First-principles data

formula; case; theory; remark; result
otherwise H-covered Si(001)-2×1; reaction GeH3SiH3(g) → GeH3* + SiH3* (dissociative adsorption) at neighbouring atoms of two dimers in one row (bare Si and bare Si), 2.36 nm² cell; transition-state theory on rev-vdW-DF2//r²SCAN+rVV10; r2SCAN+rVV10 missed its lab check on barriers; "log10 of the rate constant of crossing the barrier in s⁻¹ (from the adsorbed state, 800 °C) 11.1; log10 of the rate constant of crossing the barrier in s⁻¹ (from the adsorbed state, 1000 °C) 11.2"
SiO2 (amorphous, free surface OH: 1.4 nm⁻²); "etch step (*O)SiF3 + HF(g) + H2O(g) → *OH + H2O(g) + SiF4(g) (HF breaking the last Si-O back bond, with H2O as the proton's relay; once the site has reacted with 2 HF), at the Si atom initially coordinated to three F at 1.56, 1.57 and 1.58 Å and one O at 1.59 Å, breaking the 1.59 Å bond, 1.45 nm² supercell"; transition-state theory on HSE06-D3(BJ)//r²SCAN+rVV10; "r2SCAN+rVV10 missed its lab check on barriers; one patch of a glass that a learned potential made; one site of one small amorphous model; the products lie above the transition state; the surface is metastable, as it has a lower form"; "log10 of the rate constant of crossing the barrier in s⁻¹ (from the adsorbed state, 25 °C) 3.3; log10 of the rate constant of crossing the barrier in s⁻¹ (from the adsorbed state, 250 °C) 6.6; log10 of the rate constant of crossing the barrier in s⁻¹ (from the adsorbed state, 600 °C) 8.3"
clean Ge(001)-(2×1) apart from the reaction site; "reaction AsHC(CH3)3* → AsH* + H* + CH2C(CH3)2(g) (β-hydride elimination; the group's β H atom goes to a surface Ge atom that is two bonds from its site) at the two atoms of one dimer (Ge-AsHC(CH3)3 and Ge-H), cell cross-section 2.56 nm² parallel to the surface"; transition-state theory on RPBE//r²SCAN+rVV10; "not checked against measurements; a lower path may exist"; "log10 of the rate constant of crossing the barrier in s⁻¹ (300 °C) -3.9; log10 of the rate constant of crossing the barrier in s⁻¹ (400 °C) -1.4; log10 of the rate constant of crossing the barrier in s⁻¹ (500 °C) 0.6"
β-Si3N4(0001) surface with 6.0 NH2/nm² and 6.0 NH/nm²; reaction N-H* + SiH2Me2 → N-SiHMe2* + H2 (first ligand exchange), calculated in a cell of 1.50 square nanometers; transition-state theory on rev-vdW-DF2//r²SCAN+rVV10; r2SCAN+rVV10 missed its lab check on barriers; "log10 of the rate constant of crossing the barrier in s⁻¹ (from the adsorbed state, 300 °C) -0.1; log10 of the rate constant of crossing the barrier in s⁻¹ (from the adsorbed state, 400 °C) 1.6"
fluorine-terminated rutile SnO2(110), terminal F 4.7 nm⁻², bridging F 4.7 nm⁻²; etch step *SnF2 + *O + HF(g) + HF(g) → *SnF2-F + *O-H + HF(g) (HF splitting its H-F bond over SnF2 and O, with a second HF as the proton's relay), one Sn whose initial neighbour distances are O 2.02, O 2.02, O 2.03, O 2.03, F 2.08, F 2.08 Å, in a 1.29 nm² cell; transition-state theory on rev-vdW-DF2//r²SCAN+rVV10; "not checked against measurements; sensitive to the slab's thickness; the products lie above the transition state"; "log10 of the rate constant of crossing the barrier in s⁻¹ (from the adsorbed state, 25 °C) -6.2; log10 of the rate constant of crossing the barrier in s⁻¹ (from the adsorbed state, 250 °C) 1.3; log10 of the rate constant of crossing the barrier in s⁻¹ (from the adsorbed state, 600 °C) 5.2"
uncovered (10-10) face of ZnO in the wurtzite structure; "reaction WF5* → WF4* + F* (further dissociation; following WF6 → WF5* + F*; the grafted W is bonded to one O of the surface), cell cross-section 1.34 nm² parallel to the surface"; transition-state theory on RPBE//r²SCAN+rVV10; "not checked against measurements; this method's largest rise lies between other states"; "log10 of the rate constant of crossing the barrier in s⁻¹ (from an intermediate, 100 °C) 10.3; log10 of the rate constant of crossing the barrier in s⁻¹ (from an intermediate, 200 °C) 11.0; log10 of the rate constant of crossing the barrier in s⁻¹ (from an intermediate, 300 °C) 11.4; log10 of the rate constant of crossing the barrier in s⁻¹ (from an intermediate, 400 °C) 11.7"
bare α-Al2O3(0001); "reaction WF5* → WF4* + F* (further dissociation; following WF6 → WF5* + F*; the grafted W is bonded to three O of the surface), 1.37 nm² cell"; transition-state theory on r²SCAN+rVV10; "not checked against measurements; a lower path may exist; the starting surface has a lower form"; "log10 of the rate constant of crossing the barrier in s⁻¹ (100 °C) 11.7; log10 of the rate constant of crossing the barrier in s⁻¹ (200 °C) 12.0; log10 of the rate constant of crossing the barrier in s⁻¹ (300 °C) 12.1; log10 of the rate constant of crossing the barrier in s⁻¹ (400 °C) 12.2"